First-principles data

r²SCAN with spin–orbit coupling predicts that La(BF<sub>4</sub>)<sub>3</sub> (space group P6<sub>3</sub>/m) has a VB spin splitting of 0.00 meV, a linear spin-splitting coefficient for holes of 0.00 eV Å, a SOC-induced conduction-band spin splitting of 0.00 meV and a CB spin-splitting coefficient α of 0.00 eV Å.
r²SCAN with spin–orbit coupling gives C<sub>8</sub>H<sub>12</sub>F<sub>6</sub>N<sub>3</sub>P (space group P-1) a VB spin splitting of 0.00 meV, a linear spin-splitting coefficient for holes of 0.00 eV Å, a SOC-induced conduction-band spin splitting of 0.00 meV and a CB spin-splitting coefficient α of 0.00 eV Å.